Simulation summary

Formula, System, Theory, Remark, ¹⁷O NMR quadrupolar coupling parameter C_Q [MHz]
a-InGaZnO4 at a low density of 5.24 g/cm³, "O atom (bonded to 1 In and 3 Zn; 3.49 Å from the defect) at an O vacancy holding one H (charge -1; as H on metal; the missing O was bonded to 2 In and 2 Zn; nearest metals In at 1.5 Å, In at 2.1 Å, Zn at 2.5 Å, Zn at 2.6 Å and Ga at 3.9 Å)", LAK on r2SCAN geometries, "such values missed their lab check; a learned potential made the glass; metals trap two of the electrons, and in HSE06 such forms are almost never as stable as charge +1", 2.77